Calculated properties

We ran hybrid DFT (HSE06) on ordered Sc0.25In0.75N (Pm-3m) (-1.5% biaxial strain parallel to (001)) and found that its calculated smallest valence-to-conduction band gap at the same k-point is 2.055 eV. When Co12Zn2Sb3P4 (P-6) is calculated with DFT (PBE), the a is 9.597 Å and the cell length c is 3.420 Å.